Calculated properties

Task: estimate the GGA-PBEsol result for HfTiGeSiO$_{8}$ (space group Pm).
Answer: density ρ 6.302 g/cm^3, avg. NN distance r$_{NN}$ 1.881 angstrom, unit-cell edge length a 4.489 angstrom, b-axis lattice constant 2.942 angstrom, lattice constant c 9.080 angstrom and conventional unit cell angle β 90.42 degrees

Q: What does GGA-PBEsol give for ordered Sn$_{0.5}$Si$_{0.5}$O$_{2}$(010) surface (space group Cmmm) (6.4 Å thick)?
A: The EA is 5.88 eV.